Simulation summary

r2SCAN meta-GGA run on Ba2In7Si (space group P-4m2) finished: formation energy = -0.42 eV per atom
r2SCAN meta-GGA run on CsAlCr₂O₈ (space group C2/m, No. 12) finished: formation energy = -2.24 eV per atom
r2SCAN meta-GGA run on LaAu₂Si₂ (space group I4/mmm, No. 139) finished: formation energy = -0.69 eV per atom
r2SCAN meta-GGA run on NiGa₄ (space group Im-3m, No. 229) finished: formation energy = -0.11 eV per atom
r2SCAN+rVV10 run on CaLaAgTeSe₂ (space group Cmcm, No. 63) finished: formation energy = -1.60 eV per atom
r2SCAN meta-GGA run on Fe2CoSnC (space group Cmmm) finished: formation energy = 0.17 eV per atom
r2SCAN+rVV10 run on TlTaH₂Cl₈ (space group P-1, No. 2) finished: formation energy = -1.25 eV per atom
r2SCAN meta-GGA run on CuGaTiSe₃ (space group Cmcm, No. 63) finished: formation energy = -0.71 eV per atom